chalcopyrite LiInTe2 was studied in r²SCAN+rVV10, where its mean on-site interatomic force constant (IFC) for Li equals 40 N/m, its mean on-site interatomic force constant (IFC) for In equals 118 N/m and its mean on-site interatomic force constant (IFC) for Te equals 94 N/m.
Within DFT (r2SCAN), Y2HfO5 (yttrium hafnium oxide) [Pnma, No. 62] is found to have a mean on-site interatomic force constant (IFC) for Y of 205 N/m, a mean on-site interatomic force constant (IFC) for Hf of 539 N/m and a mean on-site interatomic force constant (IFC) for O of 199 N/m.
Sm2(CN2)3 [C2/m, No. 12] was studied in DFT (r2SCAN), where its mean on-site interatomic force constant (IFC) for Sm equals 195 N/m, its mean on-site interatomic force constant (IFC) for C equals 881 N/m and its mean on-site interatomic force constant (IFC) for N equals 503 N/m.
Within DFT (r2SCAN), GdCo3B2 (gadolinium cobalt boride) [P6/mmm, No. 191] is found to have a mean on-site interatomic force constant (IFC) for Gd of 148 N/m, a mean on-site interatomic force constant (IFC) for Co of 212 N/m and a mean on-site interatomic force constant (IFC) for B of 167 N/m.
La2ZrSe5 [Pnma] was studied in r²SCAN+rVV10, where its mean on-site interatomic force constant (IFC) for La equals 105 N/m, its mean on-site interatomic force constant (IFC) for Zr equals 159 N/m and its mean on-site interatomic force constant (IFC) for Se equals 103 N/m.
Within DFT (r2SCAN), MgBeS2 (magnesium beryllium sulfide) [Cm, No. 8] is found to have a mean on-site interatomic force constant (IFC) for Mg of 127 N/m, a mean on-site interatomic force constant (IFC) for Be of 116 N/m and a mean on-site interatomic force constant (IFC) for S of 154 N/m.
Rb2USi4O12 [P-1, No. 2] was studied in DFT (r2SCAN), where its mean on-site interatomic force constant (IFC) for Rb equals 27 N/m, its mean on-site interatomic force constant (IFC) for U equals 758 N/m, its mean on-site interatomic force constant (IFC) for Si equals 766 N/m and its mean on-site interatomic force constant (IFC) for O equals 332 N/m.
LiH2PO3 [Pna21, No. 33] was studied in DFT (r2SCAN), where its mean on-site interatomic force constant (IFC) for Li equals 75 N/m, its mean on-site interatomic force constant (IFC) for H equals 172 N/m, its mean on-site interatomic force constant (IFC) for P equals 1002 N/m and its mean on-site interatomic force constant (IFC) for O equals 385 N/m.
Within DFT (r2SCAN), CuAsSe [Pbcn, No. 60] is found to have a mean on-site interatomic force constant (IFC) for Cu of 76 N/m, a mean on-site interatomic force constant (IFC) for As of 151 N/m and a mean on-site interatomic force constant (IFC) for Se of 134 N/m.
AuAsSe [Pca21, No. 29] was studied in r²SCAN+rVV10, where its mean on-site interatomic force constant (IFC) for Au equals 164 N/m, its mean on-site interatomic force constant (IFC) for As equals 160 N/m and its mean on-site interatomic force constant (IFC) for Se equals 141 N/m.
La2CuP2O [C2/m, No. 12] was studied in DFT (r2SCAN), where its mean on-site interatomic force constant (IFC) for La equals 144 N/m, its mean on-site interatomic force constant (IFC) for Cu equals 92 N/m, its mean on-site interatomic force constant (IFC) for P equals 126 N/m and its mean on-site interatomic force constant (IFC) for O equals 113 N/m.
K4P2S6·4H2O [P21/c] was studied in DFT (r2SCAN), where its mean on-site interatomic force constant (IFC) for K equals 32 N/m, its mean on-site interatomic force constant (IFC) for H equals 260 N/m, its mean on-site interatomic force constant (IFC) for P equals 378 N/m, its mean on-site interatomic force constant (IFC) for O equals 532 N/m and its mean on-site interatomic force constant (IFC) for S equals 135 N/m.
Within DFT (r2SCAN), Fe2VSn [Fm-3m] is found to have a mean on-site interatomic force constant (IFC) for Fe of 145 N/m, a mean on-site interatomic force constant (IFC) for V of 125 N/m and a mean on-site interatomic force constant (IFC) for Sn of 213 N/m.
C4H6O6Zn [P21/c] was studied in r²SCAN+rVV10, where its mean on-site interatomic force constant (IFC) for Zn equals 158 N/m, its mean on-site interatomic force constant (IFC) for H equals 224 N/m, its mean on-site interatomic force constant (IFC) for C equals 839 N/m and its mean on-site interatomic force constant (IFC) for O equals 454 N/m.
Within DFT (r2SCAN), SrMnPF [P4/nmm, No. 129] is found to have a mean on-site interatomic force constant (IFC) for Sr of 102 N/m, a mean on-site interatomic force constant (IFC) for Mn of 126 N/m, a mean on-site interatomic force constant (IFC) for P of 122 N/m and a mean on-site interatomic force constant (IFC) for F of 79 N/m.
Bi2TeSe2 [R3m, No. 160] was studied in r²SCAN+rVV10, where its mean on-site interatomic force constant (IFC) for Bi equals 82 N/m, its mean on-site interatomic force constant (IFC) for Te equals 83 N/m and its mean on-site interatomic force constant (IFC) for Se equals 65 N/m.